Calculations on Li2AuIn [F-43m] (r2SCAN-relaxed structure) with r²SCAN+SOC yield an areal ballistic conductance for transport normal to the (001) plane of 0.750 ×10¹⁵ S/m², an areal ballistic conductance for transport normal to the (110) plane of 0.737 ×10¹⁵ S/m² and an areal ballistic conductance for transport normal to the (111) plane of 0.755 ×10¹⁵ S/m². With RPBE, we obtain for copper disulphide [Pnnm] (remark: not checked against measurements) an areal ballistic conductance for transport normal to the (111) plane of 0.591 ×10¹⁵ S/m² and a ⟨G/A⟩ in the ballistic limit, averaged over all plane normals of 0.587 ×10¹⁵ S/m². Calculations on YTe2 [P4/nmm] (r2SCAN-relaxed structure) with DFT-PBEsol (remark: without dispersion, so weakly bound layers or chains may lie too far apart) yield an areal ballistic conductance for transport normal to the (001) plane of 0.0244 ×10¹⁵ S/m², an areal ballistic conductance for transport normal to the (100) plane of 0.392 ×10¹⁵ S/m², an areal ballistic conductance for transport normal to the (110) plane of 0.324 ×10¹⁵ S/m², an areal ballistic conductance for transport normal to the (101) plane of 0.351 ×10¹⁵ S/m² and an areal ballistic conductance for transport normal to the (111) plane of 0.306 ×10¹⁵ S/m². With DFT-r2SCAN, we obtain for Pt2Ga3 [P-3m1] (r2SCAN-relaxed structure) an areal ballistic conductance for transport normal to the (0001) plane of 0.353 ×10¹⁵ S/m², an areal ballistic conductance for transport normal to the (10-10) plane of 0.535 ×10¹⁵ S/m², an areal ballistic conductance for transport normal to the (11-20) plane of 0.524 ×10¹⁵ S/m² and an areal ballistic conductance for transport normal to the (10-11) plane of 0.493 ×10¹⁵ S/m². With DFT-PBEsol, we obtain for RbTe2O6 [Fd-3m] (r2SCAN-relaxed structure) an areal ballistic conductance for transport normal to the (001) plane of 0.0505 ×10¹⁵ S/m², an areal ballistic conductance for transport normal to the (110) plane of 0.0549 ×10¹⁵ S/m² and an areal ballistic conductance for transport normal to the (111) plane of 0.0560 ×10¹⁵ S/m². Calculations on NiAsSe [P213] (r2SCAN-relaxed structure) with r²SCAN+SOC yield an areal ballistic conductance for transport normal to the (001) plane of 0.484 ×10¹⁵ S/m², an areal ballistic conductance for transport normal to the (110) plane of 0.440 ×10¹⁵ S/m² and an areal ballistic conductance for transport normal to the (111) plane of 0.449 ×10¹⁵ S/m². Calculations on Li2IrIn [F-43m] with LAK (remark: not checked against measurements) yield an areal ballistic conductance for transport normal to the (001) plane of 0.663 ×10¹⁵ S/m², an areal ballistic conductance for transport normal to the (110) plane of 0.641 ×10¹⁵ S/m², an areal ballistic conductance for transport normal to the (111) plane of 0.636 ×10¹⁵ S/m² and a ⟨G/A⟩ in the ballistic limit, averaged over all plane normals of 0.650 ×10¹⁵ S/m². Calculations on LaRh3Si2 [Imma] (structure optimized with r2SCAN, axes chosen so that b > a > c) with r²SCAN+SOC yield an areal ballistic conductance for transport normal to the (111) plane of 0.192 ×10¹⁵ S/m². Calculations on CsCl-type MgRh [Pm-3m] with RPBE (remark: not checked against measurements) yield an areal ballistic conductance for transport normal to the (001) plane of 0.917 ×10¹⁵ S/m², an areal ballistic conductance for transport normal to the (110) plane of 0.925 ×10¹⁵ S/m², an areal ballistic conductance for transport normal to the (111) plane of 0.956 ×10¹⁵ S/m² and a ⟨G/A⟩ in the ballistic limit, averaged over all plane normals of 0.929 ×10¹⁵ S/m². With DFT-HSE06, we obtain for NaCl-type hafnium(IV) carbide (r2SCAN-relaxed structure) an areal ballistic conductance for transport normal to the (001) plane of 0.239 ×10¹⁵ S/m², an areal ballistic conductance for transport normal to the (110) plane of 0.254 ×10¹⁵ S/m² and an areal ballistic conductance for transport normal to the (111) plane of 0.267 ×10¹⁵ S/m². With DFT-r2SCAN, we obtain for Pd2Al [Pnma] (geometry optimized at the r²SCAN level, axis convention b < a < c) an areal ballistic conductance for transport normal to the (111) plane of 0.597 ×10¹⁵ S/m². Calculations on ScCoB4 [Pbam] (structure optimized with r2SCAN, axes chosen so that b > a > c) with DFT-HSE06 yield an areal ballistic conductance for transport normal to the (001) plane of 0.397 ×10¹⁵ S/m², an areal ballistic conductance for transport normal to the (100) plane of 0.456 ×10¹⁵ S/m², an areal ballistic conductance for transport normal to the (010) plane of 0.408 ×10¹⁵ S/m², an areal ballistic conductance for transport normal to the (110) plane of 0.447 ×10¹⁵ S/m², an areal ballistic conductance for transport normal to the (101) plane of 0.420 ×10¹⁵ S/m² and an areal ballistic conductance for transport normal to the (011) plane of 0.405 ×10¹⁵ S/m². Calculations on hexagonal close-packed elemental ruthenium with DFT-PBEsol (remark: not checked against measurements) yield an areal ballistic conductance for transport normal to the (0001) plane of 1.69 ×10¹⁵ S/m², an areal ballistic conductance for transport normal to the (10-10) plane of 1.42 ×10¹⁵ S/m², an areal ballistic conductance for transport normal to the (11-20) plane of 1.48 ×10¹⁵ S/m², an areal ballistic conductance for transport normal to the (10-11) plane of 1.63 ×10¹⁵ S/m² and a ⟨G/A⟩ in the ballistic limit, averaged over all plane normals of 1.64 ×10¹⁵ S/m². With DFT-PBEsol, we obtain for YPtGe [Pnma] (geometry optimized at the r²SCAN level, axis convention b < a < c) an areal ballistic conductance for transport normal to the (001) plane of 0.350 ×10¹⁵ S/m², an areal ballistic conductance for transport normal to the (100) plane of 0.405 ×10¹⁵ S/m², an areal ballistic conductance for transport normal to the (010) plane of 0.536 ×10¹⁵ S/m², an areal ballistic conductance for transport normal to the (110) plane of 0.499 ×10¹⁵ S/m², an areal ballistic conductance for transport normal to the (101) plane of 0.385 ×10¹⁵ S/m² and an areal ballistic conductance for transport normal to the (011) plane of 0.504 ×10¹⁵ S/m². Calculations on Sr3Rh8B6 [Fmmm] (r2SCAN-optimized geometry with lattice parameters a < b < c) with DFT-PBEsol yield an areal ballistic conductance for transport normal to the (111) plane of 0.348 ×10¹⁵ S/m². Calculations on Ti2AlC MAX phase [P63/mmc] with DFT-r2SCAN (remark: not checked against measurements) yield an areal ballistic conductance for transport normal to the (0001) plane of 0.182 ×10¹⁵ S/m², an areal ballistic conductance for transport normal to the (10-10) plane of 0.542 ×10¹⁵ S/m², an areal ballistic conductance for transport normal to the (11-20) plane of 0.520 ×10¹⁵ S/m², an areal ballistic conductance for transport normal to the (10-11) plane of 0.538 ×10¹⁵ S/m² and a ⟨G/A⟩ in the ballistic limit, averaged over all plane normals of 0.453 ×10¹⁵ S/m². With r²SCAN+SOC, we obtain for AuTe2I [Pmma] (structure optimized with r2SCAN, axes chosen so that a > c > b) (remark: without dispersion, so weakly bound layers or chains may lie too far apart; its Fermi surface is small, so slight doping could change this greatly) an areal ballistic conductance for transport normal to the (111) plane of 0.0529 ×10¹⁵ S/m². With DFT-HSE06, we obtain for CaPdAl [Pbcm] (r2SCAN structure, axes c < a < b) an areal ballistic conductance for transport normal to the (111) plane of 0.338 ×10¹⁵ S/m². Calculations on fcc iridium [Fm-3m] with DFT-PBEsol (remark: not checked against measurements) yield an areal ballistic conductance for transport normal to the (001) plane of 2.05 ×10¹⁵ S/m², an areal ballistic conductance for transport normal to the (110) plane of 2.04 ×10¹⁵ S/m², an areal ballistic conductance for transport normal to the (111) plane of 1.93 ×10¹⁵ S/m² and a ⟨G/A⟩ in the ballistic limit, averaged over all plane normals of 2.04 ×10¹⁵ S/m². Calculations on Ni3Sn [Pmmn] (in the setting with a < b) with LAK (remark: not checked against measurements) yield an areal ballistic conductance for transport normal to the (001) plane of 0.747 ×10¹⁵ S/m², an areal ballistic conductance for transport normal to the (100) plane of 0.761 ×10¹⁵ S/m², an areal ballistic conductance for transport normal to the (010) plane of 0.669 ×10¹⁵ S/m², an areal ballistic conductance for transport normal to the (110) plane of 0.753 ×10¹⁵ S/m², an areal ballistic conductance for transport normal to the (101) plane of 0.800 ×10¹⁵ S/m² and an areal ballistic conductance for transport normal to the (011) plane of 0.695 ×10¹⁵ S/m². Calculations on RhGa3 [Cmcm] (r2SCAN structure, axes a < c < b) with DFT-HSE06 yield an areal ballistic conductance for transport normal to the (001) plane of 0.504 ×10¹⁵ S/m², an areal ballistic conductance for transport normal to the (100) plane of 0.380 ×10¹⁵ S/m², an areal ballistic conductance for transport normal to the (010) plane of 0.494 ×10¹⁵ S/m², an areal ballistic conductance for transport normal to the (110) plane of 0.415 ×10¹⁵ S/m², an areal ballistic conductance for transport normal to the (101) plane of 0.410 ×10¹⁵ S/m² and an areal ballistic conductance for transport normal to the (011) plane of 0.483 ×10¹⁵ S/m². With r²SCAN+SOC, we obtain for CsCl-type YTl [Pm-3m] (r2SCAN structure) an areal ballistic conductance for transport normal to the (001) plane of 0.356 ×10¹⁵ S/m², an areal ballistic conductance for transport normal to the (110) plane of 0.376 ×10¹⁵ S/m² and an areal ballistic conductance for transport normal to the (111) plane of 0.374 ×10¹⁵ S/m². Calculations on SrPtGe [P213] (r2SCAN-relaxed structure) with LAK yield an areal ballistic conductance for transport normal to the (001) plane of 0.169 ×10¹⁵ S/m², an areal ballistic conductance for transport normal to the (110) plane of 0.182 ×10¹⁵ S/m² and an areal ballistic conductance for transport normal to the (111) plane of 0.189 ×10¹⁵ S/m². Calculations on Heusler ScCu2In [Fm-3m] (r2SCAN-relaxed structure) with DFT-HSE06 yield an areal ballistic conductance for transport normal to the (001) plane of 0.482 ×10¹⁵ S/m², an areal ballistic conductance for transport normal to the (110) plane of 0.495 ×10¹⁵ S/m² and an areal ballistic conductance for transport normal to the (111) plane of 0.528 ×10¹⁵ S/m². Calculations on Zr5Rh2In4 [Pbam] (structure optimized with r2SCAN, axes chosen so that b > a > c) with r²SCAN+SOC yield an areal ballistic conductance for transport normal to the (001) plane of 0.364 ×10¹⁵ S/m², an areal ballistic conductance for transport normal to the (100) plane of 0.111 ×10¹⁵ S/m², an areal ballistic conductance for transport normal to the (010) plane of 0.0735 ×10¹⁵ S/m², an areal ballistic conductance for transport normal to the (110) plane of 0.106 ×10¹⁵ S/m², an areal ballistic conductance for transport normal to the (101) plane of 0.335 ×10¹⁵ S/m² and an areal ballistic conductance for transport normal to the (011) plane of 0.358 ×10¹⁵ S/m². Calculations on MnP-type platinum monosilicide (geometry optimized at the r²SCAN level, axis convention b < a < c) with r²SCAN+SOC (remark: the lattice has imaginary phonons at 295 K in one or more functionals) yield an areal ballistic conductance for transport normal to the (111) plane of 0.439 ×10¹⁵ S/m². Calculations on rock-salt tantalum(III) nitride with DFT-PBEsol (remark: not checked against measurements; the lattice has imaginary phonons at 295 K in one or more functionals) yield an areal ballistic conductance for transport normal to the (001) plane of 1.49 ×10¹⁵ S/m², an areal ballistic conductance for transport normal to the (110) plane of 1.66 ×10¹⁵ S/m², an areal ballistic conductance for transport normal to the (111) plane of 1.70 ×10¹⁵ S/m² and a ⟨G/A⟩ in the ballistic limit, averaged over all plane normals of 1.64 ×10¹⁵ S/m². With DFT-PBEsol, we obtain for Sc2Pt3Si2 [Pbam] (structure optimized with r2SCAN, axes chosen so that b > a > c) an areal ballistic conductance for transport normal to the (111) plane of 0.164 ×10¹⁵ S/m². Calculations on 9R Li [R-3m] with DFT-r2SCAN (remark: not checked against measurements) yield an areal ballistic conductance for transport normal to the (0001) plane of 0.784 ×10¹⁵ S/m², an areal ballistic conductance for transport normal to the (10-10) plane of 0.761 ×10¹⁵ S/m², an areal ballistic conductance for transport normal to the (11-20) plane of 0.783 ×10¹⁵ S/m², an areal ballistic conductance for transport normal to the (10-11) plane of 0.760 ×10¹⁵ S/m² and a ⟨G/A⟩ in the ballistic limit, averaged over all plane normals of 0.765 ×10¹⁵ S/m². With DFT-PBEsol, we obtain for LuRuB4 [Pbam] (structure optimized with r2SCAN, axes chosen so that b > a > c) an areal ballistic conductance for transport normal to the (111) plane of 0.272 ×10¹⁵ S/m². Calculations on K3Hg11 [Immm] (r2SCAN structure, axes a < b < c) with DFT-r2SCAN yield an areal ballistic conductance for transport normal to the (001) plane of 0.241 ×10¹⁵ S/m², an areal ballistic conductance for transport normal to the (100) plane of 0.268 ×10¹⁵ S/m², an areal ballistic conductance for transport normal to the (010) plane of 0.231 ×10¹⁵ S/m², an areal ballistic conductance for transport normal to the (110) plane of 0.263 ×10¹⁵ S/m², an areal ballistic conductance for transport normal to the (101) plane of 0.272 ×10¹⁵ S/m² and an areal ballistic conductance for transport normal to the (011) plane of 0.242 ×10¹⁵ S/m². With DFT-PBEsol, we obtain for HfNiP [Pnma] (geometry optimized at the r²SCAN level, axis convention b < a < c) an areal ballistic conductance for transport normal to the (111) plane of 0.339 ×10¹⁵ S/m².